Computed values

[PET-OMAD-S (machine-learned potential)] Mg2Sb2S4BrCl [Cm]: formation energy from the elements = -0.99 eV per atom
[r²SCAN-L] Cs3NaAu4 [Pm-3m, no. 221]: formation energy from the elements = -0.28 eV per atom
[r²SCAN] AlPbO3 [P-31m, no. 162]: formation energy from the elements = -2.05 eV per atom
[DFT-LDA] Rb2TlInTe2 [Pm, no. 6]: formation energy from the elements = -0.60 eV per atom